{"compound": "CsK₂GaCl₆", "space_group": "Fm-3m", "method": "PBE+D4", "remark": "doubtful: it includes the strain energy of another functional's geometry", "mixing energy relative to Cs₃GaCl₆ and K₃GaCl₆ in the Fm-3m structure [meV per atom]": 57.88}
{"compound": "AlSb", "space_group": "F-43m", "system": "(110) surface, 13.1 Å film", "method": "PW91", "remark": "doubtful: it includes the strain energy of another functional's geometry", "surface energy γ [J/m2]": 0.55}
{"compound": "BiSbSeTe2", "space_group": "P2/m", "system": "sheet, 2 layers", "method": "r2SCAN+D3(BJ)", "harmonic mean of the directional hole effective masses [m_e]": 0.431}
{"compound": "Ti₄Cu₂O", "space_group": "F-43m", "system": "copper-site zinc (ZnCu) (6-fold site), substitution level 1/8", "method": "PBEsol", "substitution energy [eV]": -0.28}
{"compound": "PtNiGeSi", "space_group": "Pmn2₁", "method": "PET-OMat-S (machine-learned potential)", "bulk modulus B [GPa]": 147}
{"compound": "LiCaSb", "space_group": "P4/nmm", "system": "antimony-site selenium (SeSb), 1 in every 8, with +1% equibiaxial strain parallel to (001) in the ordered crystal's frame", "method": "PBEsol", "remark": "doubtful: the moment doesn't fit the electron count, so bands are partly filled on this k-mesh", "net μ_spin per cell [μB]": 0.553, "largest on-site spin moment [μB]": 0.023}
{"compound": "Bi₂Sb₂SeTe₅", "space_group": "Pm", "system": "two-dimensional (2D) nanosheet, 2 monolayers", "method": "LDA", "computed lowest direct bandgap [eV]": 0.494}
{"compound": "(0001) hexagonal close-packed ruthenium metal surface", "system": "thickness t = 10.6 Å", "method": "PET-MAD-S 1.6 (machine-learned potential)", "surface energy γ [J/m2]": 2.75}
{"compound": "(001) CsGaS₂-mC16 surface", "system": "thickness t = 8.3 Å", "method": "PBE+D3(BJ)", "computed lowest direct bandgap [eV]": 2.569}
{"compound": "indium monotelluride", "space_group": "P6₃/mmc", "system": "two-dimensional (2D) nanosheet, 3 monolayers", "method": "HSE06@PBE", "CBM depth below vacuum [eV]": 4.01}
{"compound": "VCrBr6", "system": "sheet", "method": "MS2", "remark": "doubtful: it includes the strain energy of another functional's geometry", "enthalpy of formation [eV per atom]": -1.09}
{"compound": "zincblende SiGe", "method": "PW91", "computed widest gap in the density of states around EF [eV]": 0.628, "computed E_gap (HOMO-LUMO) [eV]": 0.628, "observed": "Si0.5Ge0.5 (alloy, amorphous): optical gap 1.45 eV (film, hydrogenated a-Si,Ge:H, about 50 at.% Ge, glow discharge, Tauc plot)"}
{"compound": "tin antimonide", "space_group": "Pmna", "method": "PBEsol", "electronic density of states near the Fermi level (within about 0.2 eV) [states/eV per atom]": 0.503}
{"compound": "Nb₂AsP", "space_group": "Pmm2", "method": "PBE", "remark": "doubtful: it includes the strain energy of another functional's geometry", "enthalpy of formation [eV per atom]": -0.82}
{"compound": "GeSnSi₄N₈", "space_group": "Pm", "method": "PET-OMAD-S (machine-learned potential)", "enthalpy of formation [eV per atom]": -0.73}
{"compound": "WTiIr₂O₈", "space_group": "Immm", "method": "r2SCAN", "electronic density of states near the Fermi level (within about 0.4 eV) [states/eV per atom]": 0.278}